DFT results

PBEsol+U run on TbB6 in #221 (remark: doubtful: the cells may be in different spin or electronic states, so their differences needn't come from the stated change) finished: D(E) averaged from about 0.4 eV below to about 0.4 eV above E_F = 0.621 states/eV per atom, spin polarisation near the Fermi level = -83.14 %, largest local spin magnetic moment μ_spin = 5.672 Bohr magnetons
r²SCAN run on Cu5Si2S7 in #1 finished: D(E) averaged from about 0.4 eV below to about 0.4 eV above E_F = 0.432 states/eV per atom
r²SCAN run on Ba2As in #62 finished: D(E) averaged from about 0.4 eV below to about 0.4 eV above E_F = 0.661 states/eV per atom
N12 run on CuNi6Co in #123, Ni-site Pd (Pd_Ni) (next to 4 Co and 8 Ni), 1 in every 24 substituted finished: D(E) averaged from about 0.4 eV below to about 0.4 eV above E_F = 1.330 states/eV per atom, spin polarisation near the Fermi level = -59.31 %, M_tot per cell = 18.53 Bohr magnetons, largest local spin magnetic moment μ_spin = 1.655 Bohr magnetons
PBEsol+SOC run on Fe7InC2 in Fm-3m finished: D(E) averaged from about 0.4 eV below to about 0.4 eV above E_F = 1.154 states/eV per atom, largest local spin magnetic moment μ_spin = 3.106 Bohr magnetons, maximum absolute local orbital moment = 0.104 Bohr magnetons
r²SCAN run on Al5Cu7Ti in #5, Al-site Zn (Zn_Al) (next to 6 Cu), 1 in every 10 substituted finished: D(E) averaged from about 0.4 eV below to about 0.4 eV above E_F = 0.353 states/eV per atom
HSE run on Mn2TaSi in #225, neutral Ta monovacancy (V_Ta), periodic cell with 32 atoms finished: D(E) averaged from about 0.4 eV below to about 0.4 eV above E_F = 0.320 states/eV per atom, spin polarisation near the Fermi level = 27.10 %, M_tot per cell = 20.55 Bohr magnetons, largest local spin magnetic moment μ_spin = 3.264 Bohr magnetons
SG4 run on Sc3RuGa2Al3 in P-62m finished: D(E) averaged from about 0.4 eV below to about 0.4 eV above E_F = 0.570 states/eV per atom
DFT-LDA run on VMoS2Se2 in #187, Mo-site Sb (Sb_Mo), 1 in every 4 substituted finished: D(E) averaged from about 0.4 eV below to about 0.4 eV above E_F = 0.632 states/eV per atom, spin polarisation near the Fermi level = -9.48 %, largest local spin magnetic moment μ_spin = 0.503 Bohr magnetons
GGA-PBEsol run on CoPdO2 delafossite, Pd-site Cu (Cu_Pd), 1 in every 7 substituted (remark: doubtful: the average over energy may be far from the value at the Fermi level itself, and can even change the other way) finished: D(E) averaged from about 0.4 eV below to about 0.4 eV above E_F = 0.343 states/eV per atom
revTPSS run on GaIn2Mg6 in #189 (remark: doubtful) finished: D(E) averaged from about 0.4 eV below to about 0.4 eV above E_F = 0.324 states/eV per atom
r²SCAN run on IrCa2O4 in #65, neutral Ir antisite on the Ca site (Ir_Ca), periodic cell with 28 atoms finished: D(E) averaged from about 0.4 eV below to about 0.4 eV above E_F = 0.350 states/eV per atom